First-principles data

compound	case	functional	remark	A_iso(⁶⁹Ga) [MHz]	axial hyperfine coupling constant b of ⁶⁹Ga (with A∥ = a + 2b) [MHz]
wurtzite GaN	aluminum-on-gallium substitution neighboring a zinc-on-gallium substitution, charge 0, spin 1/2, about C1 symmetry, nucleus: Ga with 4 N at 1.93 to 1.96 Å, 1.95 Å from the atom with the most spin, the 3rd highest in isotropic coupling's size of 3 such	PBEsol on HSE06 geometries	the isotropic part lacks core polarization	-44.7	1.69